Calculated properties

* intermetallic Mn₃Ir(202̄1) (P6₃/mmc): r²SCAN vacuum work function 4.42 eV
* chromium osmium oxide (CrOsO₄) (I4₁md): HSE calculated Eg (direct) 1.18 eV
* magnesium zinc gallium phosphide (MgZn₂Ga₂P₄) (Cm), treated as non-magnetic: r²SCAN+rVV10 crystal density 3.93 g/cc, cohesive energy 3.27 eV atom⁻¹
* AgVNO₅ (P1̄): r²SCAN+U+rVV10 crystal density 4.34 g/cc, formation energy with respect to competing phases 51 meV per atom
* anti-CdI2-type dititanium oxide: r²SCAN formation energy from the elements -1.98 eV atom⁻¹
* ilmenite sodium antimonate: LAK calculated band gap 3.62 eV; vs measured: band gap 3.6 eV (ilmenite)
* vanadium chromium germanide (VCrGe₂) (P4mm): r²SCAN crystal density 7.04 g/cc, formation energy with respect to competing phases 180 meV per atom, cohesive energy 3.97 eV atom⁻¹, electronic DOS g(EF) 0.54 per eV per atom
* Tl2O(O2) (C2/m): r²SCAN crystal density 6.80 g/cc, cohesive energy 2.94 eV atom⁻¹; vs measured: Tl2O(O2) (Ia-3): density 10.19 g/cm³ (black oxide), cohesive energy 3.12 eV per atom (heats of formation)
* chromium iridium selenide (Cr₂IrSe₅) (C2/c): r²SCAN+rVV10 crystal density 7.75 g/cc, formation energy with respect to competing phases 154 meV per atom, cohesive energy 4.10 eV atom⁻¹, electronic DOS g(EF) 0.40 per eV per atom
* Na₂Mg₆(CO₃)₇ (P6̄2c): HSE volume 9.6 Å3/atom
* Zn₂SeS (P4̄2c): r²SCAN+rVV10 volume 20.8 Å3/atom
* half-Heusler HfIrAs (F4̄3m): the RPA on formation and cohesion (on r²SCAN's orbitals) RPA atomization energy per atom 6.38 eV atom⁻¹
* Zn₇Be₅Si₆O₂₄ (P1): G0W0 from r²SCAN, before the exciton calculated G0W0 band gap without excitonic effects 6.98 eV
* sarcopside-type nickel(II) phosphate: r²SCAN+U crystal density 4.38 g/cc, formation energy with respect to competing phases -31 meV per atom
* Ga5Ge2Bi (P21): r²SCAN formation energy from the elements 0.10 eV atom⁻¹
* tantalum beryllium boride (TaBeB) (P6₃/mmc), (101̄3) slab: r²SCAN vacuum work function 4.37 eV
* LiCa₂CuSeS₂ (R3m): r²SCAN net magnetic moment μ 0.00 μ_B/atom
* SrGdMnRhO₆ (Pc): r²SCAN+U (remark: the magnetic order is undecided) net magnetic moment μ 1.00 μ_B/atom
* CaBi2ZrS6 (C2/m): r²SCAN formation energy from the elements -1.22 eV atom⁻¹
* TlBaF5 (Pnma): HSE calculated band gap 4.63 eV
* Mg₂Al₄ZrSiN₈ (P1): AFQMC on cohesion (with the RPA's size correction) cohesive energy from auxiliary-field quantum Monte Carlo 5.67 eV atom⁻¹, correlation fraction of the cohesive energy (E_coh^corr/E_coh) 36 %
* NbSiO₄ (C2): r²SCAN crystal density 4.16 g/cc, formation energy with respect to competing phases 39 meV per atom, cohesive energy 6.61 eV atom⁻¹
* ScAgC (F-43m): r²SCAN net magnetic moment μ 0.00 μ_B/atom
* intermetallic SrW₃ (P3̄m1): r²SCAN crystal density 9.82 g/cc, formation energy with respect to competing phases 67 meV per atom, cohesive energy 6.36 eV atom⁻¹, electronic DOS g(EF) 0.44 per eV per atom